| Crystal | Theory | Remark | Adsorption energy from the free atom (negative if bound) [eV] |
|---|---|---|---|
| single W adatom on the Cu(100) surface alloy with 25 at.% Pt in the outermost layer | r²SCAN+rVV10 | this method missed its lab check on metal adatoms; a lower site may have been missed; the adatom is metastable, as it's lower once it enters or rearranges the surface; functionals disagree on its spin; the added element's arrangement is assumed | -4.054 |